HfMoCSi (R3m) by SevenNet-l3i5 (machine-learned potential) => lowest optical phonon at the zone centre (negative if imaginary) 132.1 cm⁻¹
Ca2In2O5 (Ima2, #46) by DFT (PBEsol) => lowest optical phonon at the zone centre (negative if imaginary) 57.76 cm⁻¹
InGaO3 (R3c, #161), +4.5% [0001] uniaxial strain by r2SCAN meta-GGA => lowest optical phonon at the zone centre (negative if imaginary) 130.5 cm⁻¹
K2TaNbO6 (Pmm2, #25) by DFT (PBE) => lowest optical phonon at the zone centre (negative if imaginary) -143.4 cm⁻¹, mean electronic relative permittivity 5.404, long-wavelength refractive index (mean over directions) 2.325; vs lab value: KTa0.5Nb0.5O3 (alloy): refractive index = 2.275 (film, at 488 nm)